AgPd₂AuGe₂ in No. 156, on the lattice of AgPd2AuSn2 | PBEsol | near-Fermi-level density of states (DOS, window half-width ≈ 0.2 eV) 0.478 states/eV per atom
Ta₂VTiSi₄ in No. 25, +2.25% shear strain between [010] and [001] | PBEsol | near-Fermi-level density of states (DOS, window half-width ≈ 0.2 eV) 0.470 states/eV per atom | strain-induced change in total energy 3.076 meV per atom | shear component of the stress tensor 2.983 GPa
orthorhombic NiGe, -1% uniaxial strain along [001] | LDA | near-Fermi-level density of states (DOS, window half-width ≈ 0.2 eV) 0.281 states/eV per atom | strain-induced change in total energy 0.505 meV per atom | uniaxial normal stress (compression negative) -1.218 GPa
NbMoSe₂Te₂ in No. 187 | vdW-DF-cx (remark: doubtful: the average over energy may be far from the value at the Fermi level itself, and can even change the other way) | near-Fermi-level density of states (DOS, window half-width ≈ 0.2 eV) 0.768 states/eV per atom